First-principles data

Crystal	System	Method	Remark	Result
amorphous indium gallium zinc oxide with an atomic ratio of In:Ga:Zn = 4:1:1	48 In atoms, defect-free, melt-quenched sample 1	r²SCAN	such values missed their lab check, which had only other elements; a learned potential made the glass	mean absolute C_Q(¹¹⁵In) (all sites) 195 MHz; average absolute nuclear quadrupole coupling constant (C_Q) of ¹¹⁵In for the 3 sites with 4-fold oxygen coordination 198 MHz; average absolute nuclear quadrupole coupling constant (C_Q) of ¹¹⁵In for the 24 sites with 5-fold oxygen coordination 199 MHz; average absolute nuclear quadrupole coupling constant (C_Q) of ¹¹⁵In for the 21 sites with 6-fold oxygen coordination 190 MHz
amorphous indium gallium zinc oxide with an atomic ratio of In:Ga:Zn = 4:2:3	32 In atoms, defect-free, melt-quenched sample 5	LAK on r²SCAN geometries	such values missed their lab check, which had only other elements; a learned potential made the glass	mean absolute C_Q(¹¹⁵In) (all sites) 197 MHz; average absolute nuclear quadrupole coupling constant (C_Q) of ¹¹⁵In for the 15 sites with 5-fold oxygen coordination 207 MHz; average absolute nuclear quadrupole coupling constant (C_Q) of ¹¹⁵In for the 16 sites with 6-fold oxygen coordination 178 MHz
amorphous InGaZnO4	24 In atoms, defect-free, quenched sample 2	HSE06 on r²SCAN geometries	such values missed their lab check, which had only other elements; a learned potential made the glass	mean absolute C_Q(¹¹⁵In) (all sites) 200 MHz; average absolute nuclear quadrupole coupling constant (C_Q) of ¹¹⁵In for the 12 sites with 5-fold oxygen coordination 235 MHz; average absolute nuclear quadrupole coupling constant (C_Q) of ¹¹⁵In for the 12 sites with 6-fold oxygen coordination 164 MHz
amorphous indium gallium zinc oxide with an atomic ratio of In:Ga:Zn = 2:2:1	28 In atoms, defect-free, melt-quenched sample 3	r²SCAN	such values missed their lab check, which had only other elements; a learned potential made the glass	mean absolute C_Q(¹¹⁵In) (all sites) 201 MHz; average absolute nuclear quadrupole coupling constant (C_Q) of ¹¹⁵In for the 6 sites with 5-fold oxygen coordination 227 MHz; average absolute nuclear quadrupole coupling constant (C_Q) of ¹¹⁵In for the 21 sites with 6-fold oxygen coordination 186 MHz
amorphous In-Ga-Zn oxide (In:Ga:Zn = 1:1:2)	defect-free	HSE06 on r²SCAN geometries	such values missed their lab check, which had only other elements; a learned potential made the glass	mean absolute C_Q(¹¹⁵In), avg. of 6 quenched samples 220 MHz; mean absolute C_Q(¹¹⁵In), min. of 6 quenched samples 210 MHz; upper end of the range of mean ¹¹⁵In C_Q magnitudes across 6 quenched samples 237 MHz; scatter (1σ) of the mean size of the quadrupole coupling C_Q of ¹¹⁵In (over 6 quenched samples) 12 MHz
amorphous indium gallium zinc oxide with an atomic ratio of In:Ga:Zn = 5:1:3	40 In atoms, defect-free, melt-quenched sample 2	r²SCAN with semicore states	such values missed their lab check, which had only other elements; a learned potential made the glass	mean absolute C_Q(¹¹⁵In) (all sites) 213 MHz; average absolute nuclear quadrupole coupling constant (C_Q) of ¹¹⁵In for the 16 sites with 5-fold oxygen coordination 237 MHz; average absolute nuclear quadrupole coupling constant (C_Q) of ¹¹⁵In for the 23 sites with 6-fold oxygen coordination 193 MHz
amorphous In-Ga-Zn oxide (In:Ga:Zn = 3:1:1)	42 In atoms, defect-free, quenched sample 1	HSE06 on r²SCAN geometries	such values missed their lab check, which had only other elements; a learned potential made the glass	mean absolute C_Q(¹¹⁵In) (all sites) 197 MHz; average absolute nuclear quadrupole coupling constant (C_Q) of ¹¹⁵In for the 21 sites with 5-fold oxygen coordination 192 MHz; average absolute nuclear quadrupole coupling constant (C_Q) of ¹¹⁵In for the 20 sites with 6-fold oxygen coordination 194 MHz